Computed values

TaSe2 (R-3m), +3% biaxial strain in the (0001) plane, other dimensions held
functional: optB88-vdW
remark: without LO-TO splitting
highest phonon wavenumber at q = 0 (without LO–TO splitting): 241 1/cm